DFT results

Q: What does rSCAN give for TiMoAuAl intermetallic in No. 47?
A: The N(E) within ~0.2 eV of E_F is 0.618 states/eV per atom and the mean Fermi speed is 3.264 10⁵ m/s.

Task: estimate the r2SCAN+rVV10 result for Pd3In in Pm-3m.
Answer: N(E) within ~0.2 eV of E_F 0.753 states/eV per atom and mean Fermi speed 3.727 10⁵ m/s

Q: What does HSE12s+SOC give for WPd2In intermetallic in No. 123 (remark: doubtful)?
A: The mean Fermi speed is 5.124 10⁵ m/s.

Task: estimate the HSEsol result for alpha-cristobalite silicon dioxide (+3% uniaxial strain along [001], other dimensions held).
Answer: calculated band-gap energy 7.36 eV
Measurements on unstrained SiO2 (phase not stated) find a band gap of 9.0 eV (indirect).